Simulation summary

Crystal, Space group, System, Theory, Electron affinity [eV]
At1 Ca1 F1, P4/nmm, "two-dimensional crystal, 2L", r2SCAN+D4, 2.18